{"compound": "(1 0 0)-oriented AuAg2SiSe4 surface", "space_group": "I-42m", "system": "thickness t = 14.4 Å", "method": "r2SCAN+SOC", "DOS near EF (about ±0.2 eV) [states/eV per atom]": 0.493}
{"compound": "(11-20)-oriented Ta7Mo surface", "space_group": "R-3m", "system": "thickness t = 4.6 Å", "method": "GGA-PBEsol", "remark": "doubtful", "DOS near EF (about ±0.2 eV) [states/eV per atom]": 1.332}
{"compound": "(1 0 0)-oriented Sc5AsTe5 surface", "space_group": "C2/m", "system": "thickness t = 18.1 Å", "method": "SOGGA", "DOS near EF (about ±0.2 eV) [states/eV per atom]": 0.533}
{"compound": "TiPd2In", "space_group": "P63/mmc", "system": "(10-10) surface, 11.4 Å film", "method": "LDA", "DOS near EF (about ±0.2 eV) [states/eV per atom]": 0.762}
{"compound": "TiCu2Ga", "space_group": "Fm-3m", "method": "r²SCAN", "DOS near EF (about ±0.2 eV) [states/eV per atom]": 0.387, "mean carrier speed at the Fermi energy [10⁵ m/s]": 5.407}
{"compound": "MgZr2Rh", "space_group": "P4mm", "method": "v2-sregTM", "DOS near EF (about ±0.2 eV) [states/eV per atom]": 0.488, "mean carrier speed at the Fermi energy [10⁵ m/s]": 3.763}
{"compound": "BaPdIn", "space_group": "C2/m", "method": "vdW-DF2", "DOS near EF (about ±0.2 eV) [states/eV per atom]": 0.680}
{"compound": "(11-20)-oriented MgScIr2Ga2 surface", "space_group": "P-3m1", "system": "thickness t = 6.5 Å", "method": "HSE06", "DOS near EF (about ±0.2 eV) [states/eV per atom]": 0.332}